DFT results

Within r2SCAN+D4, MgZn₅S₂Se₂Te₂ (P1) (remark: doubtful) is found to have a hole mass (harmonic mean over directions) of 0.345 m_e.
Within HSE, Cd4Hg2Se2TeS3 (C2) (at 2 GPa) is found to have a lattice constant a of 6.036 Å, a lattice constant b of 17.99 Å, a lattice constant c of 6.034 Å, a density of 6.248 g/cm³, a mean distance to the nearest neighbour of 2.569 Å and a shortest distance from Cd to its first shell of neighbours of 2.530 Å.